## YSiTe3 (No. 148)
HSE results
calculated band gap: 1.6 eV

## MgTi3V2Si2O16 (P21/c)
HSE results
calculated band gap: 4.2 eV